{"compound": "Ge4La2MnRh3", "space_group": "P-4m2, no. 115", "system": "(Mn_Rh + Rh_Mn) defect complex, charge: 0", "method": "r2SCAN", "site-exchange energy for two neighboring atoms [eV]": 0.19}
{"compound": "F10NbSb", "space_group": "P-1, no. 2", "system": "(Nb_Sb + Sb_Nb) defect complex, charge: 0", "method": "r2SCAN+rVV10", "site-exchange energy for two neighboring atoms [eV]": 0.35}
{"compound": "Nb5S8", "space_group": "P312, no. 149", "system": "(Nb_S + S_Nb) defect complex, charge: 0", "method": "r2SCAN+rVV10", "site-exchange energy for two neighboring atoms [eV]": 4.63}
{"compound": "Ag2Sn2Sr", "space_group": "I4/mmm, no. 139", "system": "(Ag_Sn + Sn_Ag) defect complex, charge: 0", "method": "r2SCAN", "site-exchange energy for two neighboring atoms [eV]": 0.59}
{"compound": "marcasite-type RuSb2", "space_group": "Pnnm", "system": "Ru and Sb on each other's sites, charge: 0", "method": "r2SCAN", "site-exchange energy for two neighboring atoms [eV]": 5.20}
{"compound": "GeSi3", "space_group": "P-4m2", "system": "Ge and Si on each other's sites, charge: 0", "method": "r2SCAN", "site-exchange energy for two neighboring atoms [eV]": -0.02}
{"compound": "Cr2NiS4", "space_group": "C2/m, no. 12", "system": "(Cr_Ni + Ni_Cr) defect complex, charge: 0", "method": "r2SCAN", "site-exchange energy for two neighboring atoms [eV]": 0.42}
{"compound": "defect chalcopyrite zinc indium selenide", "system": "(In_Zn + Zn_In) defect complex, charge: 0", "method": "r2SCAN+rVV10", "site-exchange energy for two neighboring atoms [eV]": 0.26}
{"compound": "CaP4Sr2", "space_group": "Fdd2, no. 43", "system": "(Ca_Sr + Sr_Ca) defect complex, charge: 0", "method": "r2SCAN+rVV10", "site-exchange energy for two neighboring atoms [eV]": 0.06}
{"compound": "double perovskite La2NiO6Ti", "system": "(Ni_Ti + Ti_Ni) defect complex, charge: 0", "method": "r2SCAN+U", "site-exchange energy for two neighboring atoms [eV]": 0.65}
{"compound": "palladium triphosphide", "space_group": "Im-3, no. 204", "system": "(P_Pd + Pd_P) defect complex, charge: 0", "method": "r2SCAN", "site-exchange energy for two neighboring atoms [eV]": 2.18}
{"compound": "Ge2Sb2Se5", "space_group": "P-3m1, no. 164", "system": "(Ge_Sb + Sb_Ge) defect complex, charge: 0", "method": "r2SCAN+rVV10", "site-exchange energy for two neighboring atoms [eV]": 0.03}
{"compound": "InSiTe3", "space_group": "P-31m, no. 162", "system": "(In_Si + Si_In) defect complex, charge: 0", "method": "r2SCAN+rVV10", "site-exchange energy for two neighboring atoms [eV]": 1.92}
{"compound": "beta-tungsten silicide", "system": "(Si_W + W_Si) defect complex, charge: 0", "method": "r2SCAN", "site-exchange energy for two neighboring atoms [eV]": 4.65}
{"compound": "Pd3Ti2", "space_group": "Cmcm, no. 63", "system": "(Pd_Ti + Ti_Pd) defect complex, charge: 0", "method": "r2SCAN", "site-exchange energy for two neighboring atoms [eV]": 0.76}
{"compound": "calcium copper silicate", "space_group": "P4/ncc, no. 130", "system": "(Ca_Cu + Cu_Ca) defect complex, charge: 0", "method": "r2SCAN", "site-exchange energy for two neighboring atoms [eV]": 2.18}